Crystal & Symmetry & Case & Method & Result & measured \\
\hline
SnSi$_7$ (tin silicide) & #215 & - & HSE06@PBE & computed smallest direct gap 0.730 eV & - \\
AgCl (silver chloride) & #216 & +2% [110] uniaxial strain & HSE06@PBE & computed E$_g$ 2.71 eV & unstrained AgCl (Fm-3m): band gap 3.25 eV (indirect) \\
cubic PbF$_2$ & - & - & GW (G0W0 from PBEsol) & computed E$_g$ 6.28 eV & band gap 5.0 eV (CaF2 type, approximate) \\
MoReS$_2$Se$_2$ & #187 & biaxially strained by +2.4% in the (0001) plane & PBE+D3(BJ) & DOS within ~0.2 eV of E$_F$ 0.529 states/eV per atom; strain energy per atom 10.30 meV per atom; half-trace of the in-plane stress tensor (compression negative) 3.658 GPa & - \\